- trigonal Zn<sub>3</sub>SeTe<sub>2</sub> [P3m1]: DFT (PBEsol) electron effective mass 0.09 electron masses
- trigonal AlInCu<sub>2</sub>Se<sub>4</sub> [P-3m1]: GLLB-SC hole mass (harmonic mean over directions) 0.624 m_e